DFT results

Ti₄RuSe₈ (P3̄m1, no. 164) by HSE06 hybrid DFT => calculated energy band gap 0.0 eV
Li₂MgGeSe₄ (I4̄2m, no. 121) by the study of doping limits (r2SCAN, against HSE06's band edges) => E_pin(p-type) − E_VBM 0.91 eV, n-type doping limit below the conduction band minimum 0.97 eV, minimum of the electron and hole doping limits 0.91 eV